Compound; Space group; Case; Functional; net magnetic moment μ [Bohr magnetons per atom]
SnReSe4; P2/m; at 1 gigapascals; PBEsol; 0.00
Cu5NiF8; R-3m; -; r²SCAN; 0.21
Cu2CdSnO4; P-3m1; at 20 GPa; PBE+D3(BJ); 0.07
Lu2Co12Ge7; P-6; -; PBE; 0.11